First-principles data

compound & symmetry & system & functional & remark & result \\
\hline
4H-SiC & P6₃mc, no. 186 & (Cl_C + Vac_Si) complex, 4H crystal, complex on hexagonal (h) silicon and cubic (k) carbon sites, Q = +2, electron spin 3/2, roughly Cs geometry & PBEsol on HSE06 geometries & a state with opposed spins is lower; the ground state is unsure & net spin magnetization summed over all C sites 2.69 electrons; net spin magnetization summed over all Cl sites 0.07 electrons; net spin magnetization summed over all Si sites 0.24 electrons \\
α-quartz SiO₂ & P3₂21, no. 154 & C_O, spin-1 center in the 0 charge state, symmetry close to C1 & PBEsol on HSE06 geometries & - & net spin magnetization summed over all C sites 1.64 electrons; net spin magnetization summed over all O sites 0.26 electrons; net spin magnetization summed over all Si sites 0.11 electrons \\